Simulation summary

At the PBE0@PBE level, ordered InP0.5As0.5 (11-20) [P3m1] (6.3 Å film) shows a calculated band gap of 2.35 eV.
According to DFT-LDA, LaY5Nb2O14 [C2/m] has an energy of formation of -3.75 eV/atom.
According to PET-MAD-S 1.6 (machine-learned potential), B substituting for C in TaC [I4/mmm] (under -1.6% of biaxial strain in the (001) plane, 1 in 16) has a substitution energy of -0.10 eV.
According to DFT-LDA, a (111) film of Ag3Zn (about 9 Å thick, with Pt for the outermost Ag) (remark: doubtful) has a density of states within about 0.2 eV of the Fermi level of 0.362 states/eV per atom.